First-principles data

According to LC-ωPBE-D3(BJ)/SMD//B3LYP-D4, the reaction of H<sub>3</sub>O⁺(aq) with the Sc<sub>2</sub>O<sub>3</sub> model cluster Sc(OH)F(H<sub>2</sub>O)-OSc(OH)<sub>2</sub>(H<sub>2</sub>O) that hydrolyzes the Sc–O bond (with 3 extra water molecules treated explicitly, 1 mol L⁻¹ etchant, via hydrolysis) (remark: this method missed its lab check; includes the metal's uptake of water; the metal may hold too few waters; forms with a further bridge, which can be much lower, were left out) has a Gibbs energy of the reactant complex relative to the separated reactants (25 °C) of -117.8 kJ/mol, a Gibbs energy of the transition state relative to the separated reactants (Sc-O breaks, 25 °C) of -74.5 kJ/mol and a Gibbs energy of the product complex relative to the separated reactants (25 °C) of -85.7 kJ/mol.

According to rev-vdW-DF2, the reaction Ru(PhEt)(chd)* + O* → Ru(PhEt)* + cyclo[CH(O)CH2CH2CHCHCH]* on Ru(10-15) (PhEt: ethylbenzene, chd: 1,3-cyclohexadiene) (remark: this method missed its lab check; a bond is so stretched that an adsorbate may be little more than its pieces; an adsorbate's ring lies on the surface, and has nearly left its metal; the saddle is only one stage's, and another may be higher; the barrier may be too low, as DFT didn't follow the whole path; the barrier may be far too high, as the path may not begin at the reactant's lowest pose; the path may not begin at the reactant's pose; DFT didn't follow the whole path; the saddle is mainly another motion than the bond's breaking) has an activation barrier from the separately adsorbed reactants of 2.79 eV.

At the PBEsol on r²SCAN+rVV10 geometries level, a free-standing HfO<sub>2</sub> slab (parent phase: tetragonal P42/nmc, orientation: (101), cation layers: 6) (indexed on a 3.6 × 3.6 × 5.2 Å cell, with 2 H2O taken up on each face, doped with 1 La for Hf and 1 interstitial H per 45 Å² cell, dopants in the outermost cation layer at the face with the lower vacuum level before doping) (remark: the same calculation in r2SCAN+rVV10 missed its lab check; includes the doped film's leaving its phase) shows a segregation energy from the film's middle (negative if favorable) of -1.663 eV per La.

According to optB86b-vdW, a bilayer of GaSe-type Ga2SeTe (Se-Ga-Ga-Te from the bottom) on ZrSe2 midway between AbC AccA and AbC BaaB stacking (stacking order: bottom → top, anions: uppercase, in-plane lattices: strained to match) (remark: not checked against measurements; rough, as the gap is nearly or fully closed) has an electrostatic potential step (vacuum above minus below) of 400.5 mV.

According to r²SCAN with a full core hole, an O atom (neighbours Ga at 1.83 Å (which has 5 O), Ga at 1.89 Å (4 O), Ga at 1.99 Å (6 O)) in a-In-Ga-O (cation ratio In:Ga = 1:5) (quenched sample no. 2, free of defects, convolved with a 1 eV broadening function, energies calibrated on the observed peak of ZnO) (remark: such values missed their lab check; a learned potential made the glass) has an onset of the O K-edge absorption (where the cross-section reaches 0.25 Mb) of 532.72 eV, a centroid of the O K-edge absorption (over 528 to 548 eV) of 539.11 eV, a peak energy of the O K-edge absorption (1st of 3 peaks) of 534.5 eV, a peak energy of the O K-edge absorption (2nd of 3 peaks) of 539.4 eV and a peak energy of the O K-edge absorption (3rd of 3 peaks) of 544.3 eV.

At the LC-ωPBE-D3(BJ)/SMD//B3LYP-D4 level, the H<sub>3</sub>PO<sub>4</sub>/H<sub>3</sub>O⁺-driven Si-O bond-breaking step of Si(OH)<sub>2</sub>-O within the strained SiO<sub>2</sub> model ring Si(OH)<sub>2</sub>O(SiH<sub>2</sub>O), in water (3 extra explicit H2O, [preassociated etchant] = 1 M, associative mechanism) (remark: this method missed its lab check; the change with temperature is unreliable) shows a log10 of the Eyring rate per bond in s⁻¹ (80 °C, 1 mol/L of preassociated etchant) of 6.0 and a log10 of the Eyring rate per bond in s⁻¹ (160 °C, 1 mol/L of preassociated etchant) of 5.3.

According to DD-PBE0 on HSE06 geometries, mercury substituting for germanium (HgGe) in argutite (germania) (charge +1, spin 1/2, about D2h symmetry, nucleus: Ge with 6 O at 1.86 to 1.94 Å, 3.49 Å from the atom with the most spin, mean of 4 alike) has a quadrupole coupling eQVzz/h of ⁷³Ge of 18.9 MHz and a net spin on the atom (in its Voronoi cell) of 0.000 electrons.

At the r²SCAN ΔSCF level, an O atom (neighbours In at 2.12 Å (which has 6 O), In at 2.18 Å (6 O), In at 2.27 Å (6 O), In at 2.45 Å (6 O)) in a-In-Zn-O (cation ratio In:Zn = 1:1) (quenched, defect-free, sample ID 5) (remark: not checked against measurements; a learned potential made the glass) shows a core-level O 1s binding-energy shift (relative to its element's mean in the defect-free film) of 0.09 eV.

According to r²SCAN, an O vacancy with added NH near the interface of Al2SiO5 on GaN(0001) (0.8 Å deep in a-Al<sub>2</sub>SiO<sub>5</sub> on Ga-face GaN (0001), interface 1) (remark: one site in one model; this method missed its lab check) has a N-H bond length (charge state 0) of 1.021 Å, a harmonic N-H stretch wavenumber (charge state 0) of 3429 cm-1, an anharmonic N-H stretch wavenumber (charge state 0) of 3280 cm-1, a harmonic N-D stretch wavenumber (charge state 0) of 2505 cm-1 and an anharmonic N-D stretch wavenumber (charge state 0) of 2425 cm-1.

According to HISS, S on C's site next to interstitial H in 4H-SiC [P63mc] (on the quasi-cubic site of C, net spin 0 μB at charge +3 and 1 μB at charge +2) (remark: it has rearranged away from the named sites; one charge is never the lowest (negative U); the pair isn't bound at some charges) has a mass-weighted displacement ΔQ between the charge states (+3/+2) of 1.76 amu^½ Å and a largest displacement of an atom between the charge states (+3/+2) of 1.04 Å.

According to r²SCAN, an O atom (bonded to 1 In and 2 Ga; 2.63 Å from the defect) at an O vacancy with one H 4.3 Å away (charge +1; as H on metal; the missing O was bonded to 1 In and 2 Ga; the metals nearest to the vacant site are Ga at 1.9 Å, In at 2.0 Å, Ga at 2.3 Å, In at 2.9 Å and Ga at 3.5 Å) in amorphous In-Ga oxide (In:Ga = 1:2) (remark: such values missed their lab check; a learned potential made the glass) has a quadrupole coupling C_Q of ¹⁷O of 6.58 MHz and a field-gradient asymmetry η of 0.34.

According to HSE, a fluorine–lanthanum defect pair (FO–LaHf) in m-hafnia (global-minimum configuration found for each charge state) (remark: its two charges lie on unlike sites or axes; not checked against measurements) has a transition level above valence band (+1/0) of 0.53 eV, a pressure coefficient of the transition level's height above the valence band (+1/0) of 4 meV/GPa and a pressure coefficient of the transition level's depth below the conduction band (+1/0) of -3 meV/GPa.

According to DD-RSH-CAM, La on Hf's site in HfZrO4 [Cmmm] has a displacement of the La atom from the lattice site (charge +1) of 0.40 Å.

According to RPBE//rev-vdW-DF2, the reaction AlH3(N(CH3)3)* → AlH3* + N(CH3)3* on Al-terminated θ-CuAl2(001) precovered with 2.2 hfac per nm² (1.83 nm² cell, hfac: hexafluoroacetylacetonate) (remark: the layer has a lower arrangement that the search missed; the surface itself rearranges; counts from the reactant's rearranged layer; the search may have missed a lower arrangement of the layer; no saddle, and the path may rise further) has an energy of the proposed path's top relative to the gas-phase reactant of -0.11 eV.

At the rev-vdW-DF2 level, ZrHI<sub>3</sub> on the Al-terminated (110) surface of D0₂₃ ZrAl<sub>3</sub> shows a net Bader charge on the adsorbate of -1.23 e, a work function change on adsorption (one adsorbate per 1.47 nm²) of 0.10 eV and a highest harmonic wavenumber of the adsorbate of 1304 cm-1.

According to r²SCAN on r²SCAN+rVV10 geometries, one NO molecule in non-crystalline As<sub>2</sub>Se<sub>3</sub> (bottleneck geometry for a single cell: centre to nearest atom of the empty glass 1.83 Å, shortest guest–glass separation N···Se 2.56 Å) (remark: not checked against measurements; a learned potential made the glass; the search can miss sites where the gas takes an electron or reacts; a lower path may be missing) has a barrier to permeation (highest point of the easiest path through the glass, relative to the free gas) of 0.83 eV and a barrier to diffusion (highest point of the easiest path through the glass, relative to the lowest site) of 0.89 eV.